gas-phase reaction Ge(thd)2 → Ge(thd) + thd, thd: 2,2,6,6-tetramethyl-3,5-heptanedionato | ωB97M-V//PBE0-D3(BJ) (remark: not checked against measurements) | ΔH_diss(298 K) of the bond: 369.7 kJ mol⁻¹ | ΔG (298 K, 1 bar): 303 kJ mol⁻¹ | ΔG (500 K, 1 bar): 255 kJ mol⁻¹ | ΔG (700 K, 1 bar): 207 kJ mol⁻¹
the gas-phase reaction Fe(iPr-amd)2 → Fe(iPr-amd) + iPr-amd, iPr-amd: N,N'-diisopropylacetamidinato | PBE0-D3(BJ) (remark: not checked against measurements; a ground state's spin is unsure) | ΔH_diss(298 K) of the bond: 405.3 kJ mol⁻¹ | ΔS(298 K, 1 bar) for the reaction: 214 J/(mol K)
gas-phase reaction Ir(dmp)3 → Ir(dmp)2 + dmp, dmp: 3-dimethylaminopropyl | PBE0-D3(BJ) (remark: not checked against measurements) | ΔH_diss(298 K) of the bond: 275.7 kJ mol⁻¹ | ΔS(298 K, 1 bar) for the reaction: 257 J/(mol K)
gas-phase reaction BiH2(OH) → BiH2 + OH | PBE0-D3(BJ) (remark: not checked against measurements) | ΔH_diss(298 K) of the bond: 272.1 kJ mol⁻¹ | ΔS(298 K, 1 bar) for the reaction: 141 J/(mol K)
the gas-phase reaction LaPhCl2 → LaCl2 + Ph | ωB97M(2)//PBE0-D3(BJ) (remark: not checked against measurements) | ΔH_diss(298 K) of the bond: 334.5 kJ mol⁻¹
gas-phase reaction MoEt5 → MoEt4 + Et | PBE0-D3(BJ) | ΔH_diss(298 K) of the bond: 106.6 kJ mol⁻¹ | ΔS(298 K, 1 bar) for the reaction: 228 J/(mol K)
gas-phase reaction SbH2(OtBu) → SbH2 + OtBu | r2SCAN-D4//PBE0-D3(BJ) (remark: not checked against measurements) | ΔH_diss(298 K) of the bond: 248.3 kJ mol⁻¹
gas-phase reaction ZrF → Zr + F | ωB97M-V//PBE0-D3(BJ) (remark: not checked against measurements; a ground state's spin is unsure; spin-orbit coupling is treated only roughly) | ΔH_diss(298 K) of the bond: 615.1 kJ mol⁻¹ | ΔG (298 K, 1 bar): 585 kJ mol⁻¹ | ΔG (500 K, 1 bar): 564 kJ mol⁻¹ | ΔG (700 K, 1 bar): 542 kJ mol⁻¹
gas-phase reaction SiMe3(NHSiMe3) → SiMe3 + NHSiMe3 | ωB97M-V//PBE0-D3(BJ) (remark: not checked against measurements) | ΔH_diss(298 K) of the bond: 489.3 kJ mol⁻¹ | ΔG (298 K, 1 bar): 430 kJ mol⁻¹ | ΔG (500 K, 1 bar): 388 kJ mol⁻¹ | ΔG (700 K, 1 bar): 347 kJ mol⁻¹
gas-phase reaction LuCl3 → LuCl2 + Cl | r2SCAN-D4//PBE0-D3(BJ) (remark: not checked against measurements) | ΔH_diss(298 K) of the bond: 508.3 kJ mol⁻¹
gas-phase reaction Fe(CO)4(PMe3) → Fe(CO)3(PMe3) + CO | PBE0-D3(BJ) (remark: this method missed its lab check; a ground state's spin is unsure) | ΔH_diss(298 K) of the bond: 178.4 kJ mol⁻¹ | ΔS(298 K, 1 bar) for the reaction: 200 J/(mol K)
gas-phase reaction TaCl4(OEt) → TaCl4 + OEt | r2SCAN-D4//PBE0-D3(BJ) (remark: not checked against measurements) | ΔH_diss(298 K) of the bond: 381.6 kJ mol⁻¹
gas-phase reaction BH2(NMe2) → BH(NMe2) + H | r2SCAN-D4//PBE0-D3(BJ) (remark: not checked against measurements) | ΔH_diss(298 K) of the bond: 422.8 kJ mol⁻¹
gas-phase reaction Se(CF3)2 → Se(CF3) + CF3 | CCSD(T)//PBE0-D3(BJ) | ΔH_diss(298 K) of the bond: 262.6 kJ mol⁻¹
gas-phase reaction Si(NMe2)2(OiPr)2 → Si(NMe2)2(OiPr) + OiPr | ωB97M(2)//PBE0-D3(BJ) (remark: not checked against measurements) | ΔH_diss(298 K) of the bond: 524.4 kJ mol⁻¹
gas-phase reaction SiCl3(dmae) → SiCl3 + dmae, dmae: 2-dimethylaminoethoxo | ωB97M-V//PBE0-D3(BJ) (remark: not checked against measurements) | ΔH_diss(298 K) of the bond: 497.6 kJ mol⁻¹ | ΔG (298 K, 1 bar): 437 kJ mol⁻¹ | ΔG (500 K, 1 bar): 394 kJ mol⁻¹ | ΔG (700 K, 1 bar): 351 kJ mol⁻¹